Calculations on a vacancy of Cd next to interstitial H in zinc-blende CdTe [F-43m] (charge +1, Cs symmetry) with HSE06 at r²SCAN's lattice yield a bond length r(H–Te) at the defect centre (64-site cell, one-point Brillouin-zone sampling) of 1.664 angstrom.